Calculated properties

* single Al atom adsorbed on the Cu(111) surface at a biaxial tensile strain of 1.5%: RPBE (remark: not checked against measurements) lowest hopping diffusion barrier 0.043 eV
* individual iridium atom adsorbed on the (0001) surface of ruthenium under an equibiaxial compressive strain of 1.5%: PBEsol (remark: not checked against measurements) lowest hopping diffusion barrier 0.470 eV
* Ta_1 on Mo(110): PBEsol (remark: the same calculation in r2SCAN+rVV10 missed its lab check on barriers) lowest hopping diffusion barrier 0.534 eV